[r2SCAN+rVV10] pristine α-Al2O3(0001), surface O atom (bonded to 2 Al, and to Si of the adsorbate; 0.2 Å above the adsorbate-free surface's top heavy atom) beside intact adsorbed SiH2I2, at a coverage of 0.73/nm² (remark: at best metastable, as a reacted form is lower): minimum bond distance r_min(O–Al) = 1.82 Å, maximum bond distance r_max(O–Al) = 1.95 Å, O–Si bond length to the adsorbate = 1.69 Å